Crystal & Space group & Functional & Remark & Formation energy [eV per atom] \\
\hline
Hf3ZrCN3 & I4mm & TPSS & doubtful: it includes the strain energy of another functional's geometry & -1.71 \\